Simulation summary

CoFe₂Ni₃ (P3m1, trigonal) | GGA-PBEsol | net spin moment: 1.41 Bohr magnetons per atom
MnRuRhGa (R3m), at 3 GPa | r²SCAN | net spin moment: 0.00 Bohr magnetons per atom
Al₄CeIrSi₂ (P4/mmm, tetragonal) | rVV10 | net spin moment: 0.06 Bohr magnetons per atom
Co₄NiRu (C2/m, monoclinic) | BEEF-vdW | net spin moment: 1.36 Bohr magnetons per atom
CuMo₂O₈Zn (P1̄, triclinic), at 4 gigapascals | r²SCAN | net spin moment: 0.08 Bohr magnetons per atom
CrN₅Ti₂Zr₂ (Cm, monoclinic), spin-parallel state | sX-LDA | net spin moment: 0.28 Bohr magnetons per atom
Cu₁₂FeIn₃ (P4/mmm, tetragonal), ε_[100] = +4.5%, uniaxial | HSE12s | net spin moment: 0.22 Bohr magnetons per atom
F₆IrRb (R3̄m, rhombohedral) | r²SCAN | net spin moment: 0.25 Bohr magnetons per atom
RuCo2GeSi2 (Amm2) | GGA-PBEsol | net spin moment: 0.22 Bohr magnetons per atom
O₉RuSr₃TiZr (Amm2, orthorhombic) | GGA-PBEsol | net spin moment: 0.10 Bohr magnetons per atom
BrErS (Pmmn, orthorhombic) | LDA+U | net spin moment: 1.00 Bohr magnetons per atom
ordered V₃Al₀.₅Ga₀.₅ (P4̄m2, tetragonal), (001) biaxial strain, ε = -1.5% | r²SCAN | net spin moment: 0.37 Bohr magnetons per atom
AsC₂Cr₄Ge (P6̄m2, hexagonal) | GGA-PBEsol (remark: doubtful: the cells may be in different spin or electronic states, so their differences needn't come from the stated change) | net spin moment: 0.01 Bohr magnetons per atom
MoVS4 (R3m) | TASK | net spin moment: 0.17 Bohr magnetons per atom
CoIr₅ (Amm2, orthorhombic), uudd state | r²SCAN | net spin moment: 0.00 Bohr magnetons per atom
Co₈MoV (P4/m, tetragonal) | BLYP (remark: doubtful) | net spin moment: 0.83 Bohr magnetons per atom